Simulation summary

monoclinic InAl₇N₈ in Cm, No. 8, Sn at the In position, ordered compound, μ_i set to the pure elements; rev-vdW-DF2 with HSE06 band edges (remark: not checked against measurements); energy of defect formation with the Fermi level at the gap centre: -0.08 eV; equilibrium charge state for a mid-gap Fermi level: 1 e
corundum (Al₂O₃), Ga at the Al position, atoms exchanged with reservoirs of the pure elements; r2SCAN with HSE06 band edges (remark: not checked against measurements); energy of defect formation with the Fermi level at the gap centre: 3.22 eV; equilibrium charge state for a mid-gap Fermi level: 0.00 e
CuAu-I GaAlAs₂, Co at the Al position, ordered compound, μ_i set to the pure elements; DFT-HSE06 (remark: a hybrid suits this metal reservoir poorly; not checked against measurements); energy of defect formation with the Fermi level at the gap centre: 0.98 eV; equilibrium charge state for a mid-gap Fermi level: -1 e; defect formation energy at the valence band maximum (q = 0): 1.66 eV; defect formation energy at the valence band maximum (q = -1): 1.90 eV
FeSi-type RuSi in P2₁3, No. 198, C at the Si position, atoms exchanged with reservoirs of the pure elements; rev-vdW-DF2 with HSE06 band edges (remark: an unsure finite-size correction; not checked against measurements); energy of defect formation with the Fermi level at the gap centre: 3.57 eV; equilibrium charge state for a mid-gap Fermi level: 0.00 e
cubic In₃AlAs₄ in P4̄3m, No. 215, Mg in an interstitial position, ordered compound, μ_i set to the pure elements; rev-vdW-DF2 with HSE06 band edges (remark: a lower state may be missing; not checked against measurements); energy of defect formation with the Fermi level at the gap centre: 0.09 eV; equilibrium charge state for a mid-gap Fermi level: 2 e
beta-SiC, Rh at the C position, atoms exchanged with reservoirs of the pure elements; rev-vdW-DF2 with HSE06 band edges (remark: not converged with the cell's size; not checked against measurements); energy of defect formation with the Fermi level at the gap centre: 3.07 eV; equilibrium charge state for a mid-gap Fermi level: 1 e
zinc-blende GeSi in F-43m, H on Ge's site, with the pure elements as reservoirs; rev-vdW-DF2 with HSE06 band edges (remark: not checked against measurements); energy of defect formation with the Fermi level at the gap centre: 2.49 eV; equilibrium charge state for a mid-gap Fermi level: -1 e
t-ZrO₂, F at the O position, atoms exchanged with reservoirs of the pure elements; r2SCAN with HSE06 band edges (remark: not checked against measurements); energy of defect formation with the Fermi level at the gap centre: -1.26 eV; equilibrium charge state for a mid-gap Fermi level: 1 e
ScAl7N8 in Cm, B on Al's site, an ordered alloy, on the 4b site with 4 N neighbours at a mean 1.89 Å, with the pure elements as reservoirs; DFT-HSE06 (remark: not checked against measurements); energy of defect formation with the Fermi level at the gap centre: 2.52 eV; equilibrium charge state for a mid-gap Fermi level: 0.00 e; defect formation energy at the valence band maximum (q = 0): 2.52 eV; defect formation energy at the valence band maximum (q = -1): 7.87 eV
monoclinic B₄C in Cm, No. 8, Ti in an interstitial position, atoms exchanged with reservoirs of the pure elements; rev-vdW-DF2 with HSE06 band edges (remark: a lower state may be missing; not checked against measurements); energy of defect formation with the Fermi level at the gap centre: 4.51 eV; equilibrium charge state for a mid-gap Fermi level: 0.00 e
GaSb, F at the Sb position, atoms exchanged with reservoirs of the pure elements; rev-vdW-DF2 with HSE06 band edges (remark: an unsure finite-size correction; not checked against measurements); energy of defect formation with the Fermi level at the gap centre: -1.59 eV; equilibrium charge state for a mid-gap Fermi level: -2 e
sinoite (Si₂ON₂), P at the O position, atoms exchanged with reservoirs of the pure elements; DFT-HSE06 (remark: not checked against measurements); energy of defect formation with the Fermi level at the gap centre: 6.62 eV; equilibrium charge state for a mid-gap Fermi level: -1 e; defect formation energy at the valence band maximum (q = +3): 4.68 eV; defect formation energy at the valence band maximum (q = +2): 5.22 eV; defect formation energy at the valence band maximum (q = +1): 5.76 eV; defect formation energy at the valence band maximum (q = 0): 6.96 eV
Ge, substitutional Ir, atoms exchanged with reservoirs of the pure elements; r2SCAN with HSE06 band edges (remark: an unsure finite-size correction; not checked against measurements); energy of defect formation with the Fermi level at the gap centre: 0.83 eV; equilibrium charge state for a mid-gap Fermi level: 0.00 e
AlSb, S at the Sb position, atoms exchanged with reservoirs of the pure elements; DFT-HSE06 (remark: not checked against measurements); energy of defect formation with the Fermi level at the gap centre: -0.24 eV; equilibrium charge state for a mid-gap Fermi level: 1 e; defect formation energy at the valence band maximum (q = +1): -1.12 eV; defect formation energy at the valence band maximum (q = 0): 0.38 eV
AlAs, Si at the Al position, atoms exchanged with reservoirs of the pure elements; r2SCAN with HSE06 band edges (remark: not checked against measurements); energy of defect formation with the Fermi level at the gap centre: 1.32 eV; equilibrium charge state for a mid-gap Fermi level: 1 e
triclinic Ge₄Se₃S in P1̄, No. 2, As at the Ge position, ordered alloy, 2i site coordinated by 1 S and 2 Se, average bond length 2.53 Å, elemental reservoirs; DFT-HSE06 (remark: not checked against measurements); energy of defect formation with the Fermi level at the gap centre: 0.91 eV; equilibrium charge state for a mid-gap Fermi level: 1 e; defect formation energy at the valence band maximum (q = +1): 0.17 eV; defect formation energy at the valence band maximum (q = -1): 1.99 eV
2H-MoTe2 in P63/mmc, O on Te's site, with the pure elements as reservoirs; r2SCAN+rVV10 with HSE06 band edges (remark: not checked against measurements); energy of defect formation with the Fermi level at the gap centre: -1.61 eV; equilibrium charge state for a mid-gap Fermi level: 0.00 e
hafnon (HfSiO₄), C at the Si position, atoms exchanged with reservoirs of the pure elements; r2SCAN with HSE06 band edges (remark: not checked against measurements); energy of defect formation with the Fermi level at the gap centre: 6.38 eV; equilibrium charge state for a mid-gap Fermi level: 0.00 e
α-Ga₂O₃ in R3̄c, No. 167, Cl in an interstitial position, atoms exchanged with reservoirs of the pure elements; rev-vdW-DF2 with HSE06 band edges (remark: a lower state may be missing; not checked against measurements); energy of defect formation with the Fermi level at the gap centre: 5.97 eV; equilibrium charge state for a mid-gap Fermi level: 1 e
zinc-blende ZnSe in F-43m, interstitial Ni, with the pure elements as reservoirs; DFT-HSE06 (remark: a lower state may be missing; a hybrid suits this metal reservoir poorly; not checked against measurements); energy of defect formation with the Fermi level at the gap centre: 1.19 eV; equilibrium charge state for a mid-gap Fermi level: 1 e; defect formation energy at the valence band maximum (q = +2): -0.28 eV; defect formation energy at the valence band maximum (q = +1): -0.02 eV; defect formation energy at the valence band maximum (q = 0): 1.86 eV
Si, substitutional Ga, atoms exchanged with reservoirs of the pure elements; r2SCAN with HSE06 band edges (remark: not checked against measurements); energy of defect formation with the Fermi level at the gap centre: 0.55 eV; equilibrium charge state for a mid-gap Fermi level: -1 e
rutile SnO2 in P42/mnm, Rh on Sn's site, with the pure elements as reservoirs; rev-vdW-DF2 with HSE06 band edges (remark: not checked against measurements); energy of defect formation with the Fermi level at the gap centre: 3.02 eV; equilibrium charge state for a mid-gap Fermi level: 1 e
macedonite (PbTiO₃), Mg at the Ti position, atoms exchanged with reservoirs of the pure elements; r2SCAN with HSE06 band edges (remark: not checked against measurements); energy of defect formation with the Fermi level at the gap centre: 2.88 eV; equilibrium charge state for a mid-gap Fermi level: -2 e
AlN, As at the Al position, atoms exchanged with reservoirs of the pure elements; DFT-HSE06 (remark: not checked against measurements); energy of defect formation with the Fermi level at the gap centre: 5.63 eV; equilibrium charge state for a mid-gap Fermi level: 2 e; defect formation energy at the valence band maximum (q = +2): 0.04 eV; defect formation energy at the valence band maximum (q = 0): 6.56 eV; defect formation energy at the valence band maximum (q = -2): 15.67 eV; defect formation energy at the valence band maximum (q = -4): 26.75 eV